Calculations on Zr₂Pd₃NiAl₂ (space group P3m1, #156) with MACE-MPA-0 (machine-learned potential) yield a formation energy of -0.77 eV per atom.